[PBEsol] Cu3Ag [I4/mmm], at the lattice parameters of Cu3In: near-Fermi-level density of states (DOS, window half-width ≈ 0.2 eV) = 0.305 states/eV per atom, mean Fermi velocity ⟨v_F⟩ = 10.68 10⁵ m/s, orientationally averaged unscreened plasma frequency = 8.618 eV, in-plane Drude plasma frequency = 8.580 eV, free-carrier plasma energy in the c direction = 8.695 eV, direction-averaged resistivity scaling figure of merit (ρ_0λ) = 7.397 10⁻¹⁶ Ω m²